DFT (PBE) run on Li4CaCdGe2 (R-3m), -2% biaxial strain in the (0001) plane finished: strain along the (0001) plane normal = 2.087 %
DFT (PBE) run on hexagonal Zn4InGaO7 (P6_3/mmc, No. 194), -2.4% equibiaxial strain in (0001) finished: strain along the (0001) plane normal = 2.021 %